## ordered Mg0.5Zn0.5S0.75Se0.25 (#6), -0.8% uniaxial strain along [010]
r2SCAN meta-GGA results
ε(0): 7.6

## CaMg3C6 (#6)
DFT (PBEsol) results
ε(0): 11.5

## ordered Be2ZnS1.5Se1.5 (#156)
DFT (PBEsol) results
ε(0): 8.2

## ordered Rb0.5K0.5NaSe (#99)
DFT (PBEsol) results
ε(0): 9.0

## CsBe4P3 (#123)
DFT (PBEsol) results
remark: doubtful
ε(0): 15.2

## wolframite InTaO4 (P2/c), -0.5% uniaxial strain along [010]
r2SCAN meta-GGA results
ε(0): 17.0

## K2LiAlH6 (Fm-3m), +1.6% biaxial strain in the (001) plane, other dimensions held
DFT (PBEsol) results
ε(0): 9.6

## Cs2K2CdP2 (#166)
DFT (PBEsol) results
remark: doubtful
ε(0): 8.7

## indium niobate (#30), +2.4% biaxial strain in the (001) plane, other dimensions held
r2SCAN meta-GGA results
ε(0): 20.9

## ZrTi2O6 (#8), at 7.5 GPa
r2SCAN meta-GGA results
ε(0): 30.5

## CaZn4Se4Te (#44), +1.5% shear strain between [100] and [010]
r2SCAN meta-GGA results
ε(0): 9.6

## BaSb2Al2O7 (#155), -2.4% uniaxial strain along [11-20]
r2SCAN meta-GGA results
ε(0): 8.1

## Ba4Se3Te (I4/mmm)
r2SCAN meta-GGA results
ε(0): 13.1

## Li2ScBiTe4 (#10)
DFT (PBEsol) results
remark: doubtful
ε(0): 39.0

## ordered In0.2Ga0.2Al0.6P (#44), +1% biaxial strain in the (001) plane
r2SCAN meta-GGA results
ε(0): 10.6

## Sc2ZnSnO6 (#146), -2% uniaxial strain along [0001]
DFT (PBEsol) results
ε(0): 17.4

## BiAsO4 (I41/a)
DFT (PBEsol) results
ε(0): 29.5

## potassium azide (#166)
DFT (PBEsol) results
ε(0): 4.5
measured: KN3 (I4/mcm): static permittivity 6.9

## LiCa2NSe (#123)
r2SCAN meta-GGA results
remark: doubtful
ε(0): 20.1

## CsGaPH (P3m1)
r2SCAN+D4 results
ε(0): 10.1

## cesium lithium sulfate (#216)
DFT (PBEsol) results
ε(0): 6.0

## hexagonal beryllium nitride
r2SCAN+D4 results
ε(0): 17.2

## ordered Cs0.5K0.5NbO3 (#160)
r2SCAN+D3(BJ)-ATM results
ε(0): 17.7

## CsMgAs (#129)
DFT (PBEsol) results
remark: doubtful
ε(0): 12.2

## scandium tantalate (#15), on the lattice of LuTaO4
r2SCAN meta-GGA results
ε(0): 38.9

## MgCdZnSe2S (#1)
DFT (PBEsol) results
ε(0): 9.1

## SrCa2As2 (#164)
DFT (PBEsol) results
ε(0): 14.6

## ordered Cs0.5K0.5Br0.5I0.5 (#160)
r2SCAN meta-GGA results
ε(0): 5.2

## AgBiSTe (#160), on the lattice of NaBiSTe
DFT (PBEsol) results
remark: doubtful
ε(0): 56.6

## tetragonal strontium molybdate, +4.5% biaxial strain in the (100) plane
r2SCAN meta-GGA results
ε(0): 10.1
measured: unstrained SrMoO4 (I41/a): static permittivity 9.49 (ceramic, microwave frequency)

## Zn6Se5S (#157)
r2SCAN+D3(BJ) results
ε(0): 9.0

## Na2CuPS4 (#82)
r2SCAN meta-GGA results
ε(0): 13.1